Simulation summary

- Ge2Sb2Te5 [P3m1, no. 156]: DFT (r2SCAN) net magnetic moment 0.00 μB per atom
- Li4Fe5MoO10 [P-1, no. 2]: r2SCAN+U (remark: the magnetic order is undecided) net magnetic moment 1.00 μB per atom